am-InGaZnO4, O atom (bonded to 2 In and 1 Ga; to 2 In, 1 Ga and 1 Zn without the defect; 1.95 Å from the defect) at an O vacancy (charge +2; the missing O was bonded to 1 In, 1 Ga and 1 Zn; nearest metals In at 2.1 Å, Zn at 2.2 Å, Ga at 2.4 Å, Zn at 2.9 Å and Zn at 3.0 Å)
functional: HSE06 on r2SCAN geometries
remark: such values missed their lab check; a learned potential made the glass
oxygen-17 quadrupolar coupling C_Q: 6.38 MHz